Crystal	Space group	System	Theory	Remark	Tungsten-183 isotropic HFCC [MHz]
monoclinic HfO₂	-	(W_Hf + Al_Hf) complex, charge 0, spin 1/2, about C1 symmetry, nucleus: W with 7 O at 1.93 to 2.20 Å, part of the defect and with the most spin	DD-PBE0 on HSE06 geometries	transition-metal guests' couplings missed their lab check; much of the isotropic part may be the PAW potential's error; the PAW potential made test molecules' isotropic parts too large; the orbital term is left out, and may be large; the isotropic part lacks core polarization	-197
HfZrO4	Pc	Ga on Hf's site next to W on Hf's site, polar orthorhombic phase, Hf and Zr in alternate (001) planes, charge -2, spin 3/2, about C1 symmetry, nucleus: W with 6 O at 2.05 to 2.20 Å, part of the defect and with the most spin	DD-PBE0 on HSE06 geometries	transition-metal guests' couplings missed their lab check; much of the isotropic part may be the PAW potential's error; the PAW potential made test molecules' isotropic parts too large; the orbital term is left out, and may be large; the isotropic part lacks core polarization	-155
wurtzite AlN	-	point defect W_Al, charge +2, spin 1/2, about Cs symmetry, nucleus: W with 4 N at 1.90 to 1.96 Å, part of the defect and with the most spin	DD-PBE0 on HSE06 geometries	transition-metal guests' couplings missed their lab check; much of the isotropic part may be the PAW potential's error; the PAW potential made test molecules' isotropic parts too large; the orbital term is left out, and may be large; the isotropic part lacks core polarization	-153
rutile TiO₂	-	point defect W_Ti, charge 0, spin 1, about Cs symmetry, nucleus: W with 6 O at 1.87 to 1.99 Å, part of the defect, 3.61 Å from the atom with the most spin	HSE06	transition-metal guests' couplings missed their lab check; much of the isotropic part may be the PAW potential's error; the PAW potential made test molecules' isotropic parts too large; the orbital term is left out, and may be large; the isotropic part lacks core polarization; in a test radical the isotropic part was over 25% off the all-electron value	-47.8